formula	space group	system	method	transition level above valence band (-1/-2) [eV]	transition level below conduction band (-1/-2) [eV]
trigonal CsMo2O8Sc	P-3m1, #164	O interstitial	DD-RSH-CAM	5.68	1.94